DFT results

B2CuRu5Ta2 [P4/mbm] by r2SCAN => interband ε2 (0.5 eV) 38, interband ε2 (0.75 eV) 33, interband ε2 (1 eV) 31, interband ε2 (1.25 eV) 22, interband ε2 (1.5 eV) 30, interband ε2 (2 eV) 26